First-principles data

* Lu2ZnO4 (space group C2/m), magnesium substituting for lutetium (site 2 of 2), substitution level 1/8: PBEsol lattice constant a 13.19 Å, lattice constant b 3.405 Å, lattice constant c 9.571 Å, mean distance from the doped site to its 7 nearest neighbours 2.316 Å, change in volume per atom -1.786 %
* Mo4Ni3 (space group P6/mmm), copper substituting for nickel, dopant: Cu, 16.7%: rev-vdW-DF2 density of states within about 0.4 eV of the Fermi level 1.113 states/eV per atom
* Rb2PdP2 (space group Cmcm): HSE06 computed smallest direct gap 2.094 eV
* L12 MnPt3, niobium substituting for manganese, substitution level 1/8: SevenNet-0 (machine-learned potential) substitution energy -1.37 eV
* Fr2Na3I5 (space group C2/m), magnesium substituting for sodium (6-fold site), substitution level 1/9: HSE06 computed widest gap near the Fermi level 2.859 eV, computed gap between filled and empty levels 0.904 eV, net spin moment of the cell 1 μB
* Ge7SiC4 (space group P3m1): GFN1-xTB (tight binding) density of states within about 0.4 eV of the Fermi level 0.172 states/eV per atom
* Zr2O (space group P312), neutral zirconium-site vacancy (site 1 of 2), supercell size: 36 atoms: r2SCAN mean outward shift of the defect site's first shell of neighbours 0.103 Å, largest shift of a host atom 0.162 Å
* Nb2VSi2 (space group P4/mbm): PBEsol volume 14.7 Å³ per atom
* Pb2As3O6Br (space group P2_1/m), silicon substituting for arsenic (site 1 of 3), substitution level 1/12: HSE06 substitution energy -1.14 eV
* LiMgBN2 (space group I-4m2), (100) surface plane, 3.8 Å slab: LDA ionization potential 5.01 eV
* ZrP (zirconium monophosphide) (space group R3m), neutral zirconium self-interstitial, supercell size: 28 atoms: r2SCAN density of states within about 0.4 eV of the Fermi level 0.341 states/eV per atom
* TiV2 (space group P63/mmc): HSE06 computed band gap 0.00 eV
* InSbSeTe2 (space group R-3m), free-standing 2D crystal, 1-layer-thick film: r2SCAN+D3(BJ) (remark: doubtful) ionization potential 5.60 eV
* AgTeI (space group C2/m), (010) surface plane, 6.3 Å slab: PET-MAD-S 1.6 (machine-learned potential) surface energy 0.33 J/m²
* HfZr2Ag (space group P4/mmm): SCAN+rVV10 density of states within about 0.4 eV of the Fermi level 0.825 states/eV per atom
* Ti4N (space group Pm-3m), neutral titanium-site vacancy (12-fold site), 35-atom host supercell, N-rich regime: MACE-MPA-0 (machine-learned potential) formation energy 0.90 eV